Computed values

## amorphous HfO2 with 6.7 OH/nm², reaction O-[C3H9Si]* + ZrCl4 → O-ZrCl3* + [C3H9Si]Cl at a full inhibitor layer of (dimethylamino)trimethylsilane (bound by SiMe3(NMe2) + H* → SiC3H9* + C2H7N; 2.5 per nm²), less one molecule per cell,, 1.19 nm² periodic slab model
r2SCAN+rVV10 results
remark: one patch of a glass that a learned potential made
TS bond length of the reacting Si–Cl pair: 2.33 Å
TS bond length of the reacting Zr–O pair: 1.99 Å
TS bond length of the reacting Si–O pair: 2.30 Å
TS bond length of the reacting Zr–Cl pair: 2.60 Å